DFT results

Formula	Symmetry	System	Theory	Remark	ΔEf [eV]
Si4Ge3C	P-43m	neutral C interstitial, 32-atom simulation cell, with respect to the elemental phases	r²SCAN	doubtful: it includes the strain energy of another functional's geometry	2.0